crystal; space group; case; functional; remark; directionally averaged hole effective mass (harmonic mean) [m₀]
RbTlCu2H4; F-43m; on the lattice of RbKCu2H4; r2SCAN-L; -; 0.455
AgCdAlTe3; Cm; -; DFT (PBEsol); doubtful; 0.167